Simulation summary

Y₂Zn₃ [Immm] by r2SCAN -> imaginary part of the interband dielectric function at 0.5 eV 52, imaginary part of the interband dielectric function at 0.75 eV 47, imaginary part of the interband dielectric function at 1 eV 46, imaginary part of the interband dielectric function at 1.25 eV 30, imaginary part of the interband dielectric function at 1.5 eV 21, imaginary part of the interband dielectric function at 2 eV 12